Simulation summary

trigonal Ti24Ge5N21 (space group P3m1) by r2SCAN → density 5.66 g/cm³, energy above competing phases 26 meV/atom, cohesive energy 6.34 eV/atom, states at Fermi level 0.39 per eV per atom
orthorhombic CaTe2O5 (space group Pbcn) by r2SCAN → density 4.46 g/cm³, energy above competing phases 28 meV/atom, cohesive energy 4.33 eV/atom
Rb7Sc15S18 (space group R-3) by PBEsol → density 2.75 g/cm³, energy above competing phases 55 meV/atom, states at Fermi level 0.49 per eV per atom
cubic K2Mo3Te4 (space group Pm-3m) by r2SCAN → density 5.03 g/cm³, energy above competing phases 140 meV/atom, cohesive energy 3.62 eV/atom
monoclinic Na2LaNdTe4 (space group Cm) by r2SCAN → density 5.12 g/cm³, energy above competing phases 26 meV/atom
TiReC2 (space group P63/mmc) by r2SCAN → density 10.78 g/cm³, energy above competing phases 204 meV/atom, cohesive energy 7.14 eV/atom, states at Fermi level 0.60 per eV per atom
monoclinic Cu3Cr2IrO6 (space group C2/m) by r2SCAN → density 7.18 g/cm³, energy above competing phases 61 meV/atom, cohesive energy 4.93 eV/atom
orthorhombic Tm3B5O12 (space group Pmna) by r2SCAN → density 6.92 g/cm³, energy above competing phases 5 meV/atom
orthorhombic Mo4InB4 (space group Immm) by r2SCAN → density 8.42 g/cm³, cohesive energy 5.96 eV/atom, states at Fermi level 0.36 per eV per atom
orthorhombic Rb4Nb19O49 (space group Immm) by r2SCAN → density 4.36 g/cm³, cohesive energy 6.53 eV/atom, states at Fermi level 0.077 per eV per atom
monoclinic Na4P2Se6 (space group P21/c) by r²SCAN+rVV10 → density 3.34 g/cm³, energy above competing phases 19 meV/atom, cohesive energy 3.14 eV/atom
orthorhombic Li7Zn4GaN6 (space group C222) by r2SCAN → density 4.53 g/cm³, energy above competing phases 11 meV/atom, cohesive energy 3.16 eV/atom
tetragonal Li2LaAlTe4 (space group I-42m) by r²SCAN+rVV10 → density 5.02 g/cm³, energy above competing phases 54 meV/atom, cohesive energy 3.82 eV/atom
cubic NaLi3Mg4Sb4 (space group P-43m) by r²SCAN+rVV10 → density 3.48 g/cm³, energy above competing phases 24 meV/atom, cohesive energy 2.69 eV/atom
tetragonal Nb4Se9I4 (space group P4/nmm) by r²SCAN+rVV10 → density 5.00 g/cm³, energy above competing phases 85 meV/atom, cohesive energy 4.05 eV/atom
orthorhombic Zr2Si3Se (space group Cmcm) by r2SCAN → density 5.40 g/cm³, energy above competing phases 3 meV/atom, cohesive energy 5.58 eV/atom, states at Fermi level 0.18 per eV per atom
triclinic Ti15TeO32 (space group P1) by r2SCAN → density 4.42 g/cm³, energy above competing phases 38 meV/atom, cohesive energy 6.55 eV/atom
monoclinic BiNbO5 (space group P21/c) by r2SCAN → density 7.11 g/cm³, energy above competing phases 172 meV/atom, cohesive energy 5.08 eV/atom
Hf2N2Te (space group P21/m) by r²SCAN+rVV10 → density 9.51 g/cm³, energy above competing phases -24 meV/atom, cohesive energy 6.80 eV/atom
triclinic Cs6RbSiAs7S15 (space group P1) by r²SCAN+rVV10 → density 3.36 g/cm³, energy above competing phases 31 meV/atom, cohesive energy 3.41 eV/atom
monoclinic Ti2CBi (space group C2/m) by r²SCAN+rVV10 → density 7.57 g/cm³, cohesive energy 5.68 eV/atom, states at Fermi level 0.393 per eV per atom
monoclinic Rb2MgZn2Si2H10 (space group C2/c) by r2SCAN → density 2.46 g/cm³, energy above competing phases 21 meV/atom, cohesive energy 2.45 eV/atom
monoclinic BiAsO3 (space group P21/c) by r2SCAN → density 7.05 g/cm³, energy above competing phases -53 meV/atom, cohesive energy 4.08 eV/atom
rhombohedral BiSiS3 (space group R-3) by r²SCAN+rVV10 → density 4.55 g/cm³, energy above competing phases 51 meV/atom, cohesive energy 3.87 eV/atom